Within DFT-r2SCAN, Ca2LaNbO6 [I4/m] is found to have a volume of 14 Å³/atom.
Within DFT (LDA), BeSTe2Zn2 [P63mc] is found to have a volume of 22 Å³/atom.